DFT results

r²SCAN+rVV10 run on Si(100)-2×1 with the dangling bond of every dimer atom saturated by one Cl, etch step (*Si)2(*SiCl)Si• + ClF3(g) → (*Si)2(*SiCl)SiF + ClF2(g) (the dangling bond taking F from ClF3), 1.18 nm² cell (remark: not checked against measurements; other bonds change too) finished: final-state energy relative to the separated reactants (products still adsorbed) = -6.10 eV
HSE06 run on c-BN, V_B, charge -1, spin 1, about Cs symmetry, nucleus: N with 4 B at 1.56 to 1.58 Å, 2.44 Å from the atom with the most spin, mean of 2 alike finished: smallest-magnitude principal value of the ¹⁴N hyperfine tensor = 2.27 MHz, principal component of A(¹⁴N) with the second-largest magnitude = 2.30 MHz, ¹⁴N HFC tensor principal value of greatest magnitude = 5.85 MHz, core spin-polarisation contribution to the ¹⁴N Fermi contact term = -1.05 MHz